Calculated properties

Task: estimate the r2SCAN+rVV10 result for orthorhombic Cd3 Cs2 Te4 in #72.
Answer: energy to give off solid Cd 1.04 eV per Cd atom

Q: What does r2SCAN+rVV10 give for BaPtCd in F-43m (remark: the crystal is unstable)?
A: The energy to give off solid Cd is -0.23 eV per Cd atom.